Computed values

According to DFT-r2SCAN, YSc2H3I6 (Cm) has a directional harmonic mean hole mass ⟨1/mh*⟩⁻¹ of 1.239 mₑ. According to BLYP, AgBiF4 (I41md) (remark: doubtful) has a directional harmonic mean hole mass ⟨1/mh*⟩⁻¹ of 3.531 mₑ. At the DFT-HSE06 level, ordered In0.75Ga0.25Sb0.5As0.5 (Amm2) shows a directional harmonic mean hole mass ⟨1/mh*⟩⁻¹ of 0.126 mₑ and an excess enthalpy over a mechanical mixture of Amm2 In3GaAs4 and Amm2 In3GaSb4 of 3.505 meV atom⁻¹. At the vdW-DF-cx level, Pb6S2TeSe3 (Cm) (remark: doubtful) shows a directional harmonic mean hole mass ⟨1/mh*⟩⁻¹ of 0.105 mₑ. At the r²SCAN+D3(BJ) level, a free-standing 2D crystal of Sb2STe2 (R-3m) (layer number N = 1) shows a directional harmonic mean hole mass ⟨1/mh*⟩⁻¹ of 0.256 mₑ. At the rev-vdW-DF2 level, ordered WSTe0.25Se0.75 (Cm) (remark: doubtful) shows a directional harmonic mean hole mass ⟨1/mh*⟩⁻¹ of 0.741 mₑ. At the HISS+SOC level, La3AuS6 (P-1) (remark: doubtful) shows a directional harmonic mean hole mass ⟨1/mh*⟩⁻¹ of 0.802 mₑ. At the OFR2 level, ordered Rb0.8K0.2H (R-3m) (remark: doubtful) shows a directional harmonic mean hole mass ⟨1/mh*⟩⁻¹ of 1.039 mₑ. According to r²SCAN+D3(BJ), ordered Ag2Sn0.5Si0.5STe2 (Cm) has a directional harmonic mean hole mass ⟨1/mh*⟩⁻¹ of 0.796 mₑ and a median energy of optical excitations of 3.490 eV. At the BLYP level, ordered Rb0.5K0.5MnCl3 (Cmmm) (remark: doubtful) shows a directional harmonic mean hole mass ⟨1/mh*⟩⁻¹ of 0.720 mₑ. At the r²SCAN+D3(BJ) level, a sheet of NiO2 (R-3m) (1 layer) shows a directional harmonic mean hole mass ⟨1/mh*⟩⁻¹ of 3.707 mₑ. At the GAM level, BaCdBiF (P4/nmm) shows a directional harmonic mean hole mass ⟨1/mh*⟩⁻¹ of 0.213 mₑ. According to DFT (LDA), Sr2AgSbO6 (I4/m) (remark: doubtful) has a directional harmonic mean hole mass ⟨1/mh*⟩⁻¹ of 1.428 mₑ. At the DFT-PBEsol level, SrCaMg4O6 (C2/m) shows a directional harmonic mean hole mass ⟨1/mh*⟩⁻¹ of 0.863 mₑ, a VRH shear modulus G of 69.08 GPa, a polycrystalline Young's modulus (Hill) of 174.4 GPa, a maximum zone-centre vibrational frequency of the computational cell of 595.0 cm⁻¹, a Poisson's ratio (Hill) of 0.262 and a longitudinal sound velocity vl (polycrystalline) of 7.536 km s⁻¹. At the AM05 level, Ba3SrO4 (Amm2) shows a directional harmonic mean hole mass ⟨1/mh*⟩⁻¹ of 2.039 mₑ. At the GLLB-SC level, Tl2HgSnS4 (C2) shows a directional harmonic mean hole mass ⟨1/mh*⟩⁻¹ of 0.743 mₑ.